[AM05] orthorhombic In2GaBP4 (Pmm2, #25) (remark: doubtful: it includes the strain energy of another functional's geometry): formation energy = -0.1 eV/atom
[HSEsol] orthorhombic LaRu2GeN (Cmcm, #63): calculated band gap = 0.0 eV
[HSE06] monoclinic Cd4HgS4Se (Cm, #8), neutral vacancy on the S sublattice (site 2 of 4), 30-atom cell, μ_i = μ_i(pure element): formation energy = 3.1 eV
[r2SCAN] Ba7PbSi4O16 (Pm): energy of mixing from Ba2SiO4 and Pb2SiO4 in the Pnma structure = 3.669 meV/atom